hexagonal CsFe2O3F (P6322, hexagonal) | PBE | formation energy per atom: -1.7 eV atom⁻¹
CoAl(BO3)2 (R-3) | PBE | volume: 8 Å³/atom
Y3BiO4Br4 (P4mm) | r²SCAN+rVV10 | ρ_calc: 5.87 g/cc | energy above the lowest-energy combination of other phases: 5 meV atom⁻¹ | cohesive energy E_c: 5.51 eV atom⁻¹
orthorhombic CrIClF (Fddd, orthorhombic) | r²SCAN+U | ρ_calc: 3.85 g/cc | energy above the lowest-energy combination of other phases: 68 meV atom⁻¹